| Compound | Symmetry | Functional | V_MLIP (MLIP-relaxed geometry, not DFT-relaxed) [Å³ per atom] | Formation energy from a machine-learning potential on its own relaxed structure without DFT relaxation [eV atom⁻¹] | ΔE_MLIP vs. competing phases (MLIP-relaxed, not DFT-relaxed) [meV per atom] |
|---|---|---|---|---|---|
| Ta4SbSe | No. 51 | a learned potential, on a structure that the potential relaxed and DFT didn't | 19.53 | -0.345 | 46 |
| Zn3La2C6N12 | No. 192 | a learned potential, on a structure that the potential relaxed and DFT didn't | 26.18 | -0.280 | 150 |